Computed values

- Hf8RbN9 in P-3m1: r2SCAN bulk modulus 210 GPa
- MoGaO3 in C2/m: r2SCAN+U bulk modulus 169 GPa
- Sn6TiO8 in F-43m: r2SCAN bulk modulus 34 GPa
- Sc2ON in Fd-3m: r2SCAN bulk modulus 200 GPa